Si(110), with one H on each top Si atom, etch step H2O2(g) → H2O (near the surface, with no covalent bond to it) + O (on the site's own Si and its neighbour Si), with the surface's Si-Si parted (the first reaction of H2O2 near the Si-Si back bond of (*Si)(*SiH)SiF2; once the site has reacted with 1 HF), 1.25 nm² cell | HSE06-D3(BJ)//r2SCAN+rVV10 with a CCSD(T) cluster correction (remark: r2SCAN+rVV10 missed its lab check on barriers; another bond may react more easily) | ΔE‡ relative to the adsorbed reactants 0.69 eV | ΔETS vs. isolated reactants 0.39 eV | reverse activation energy 6.18 eV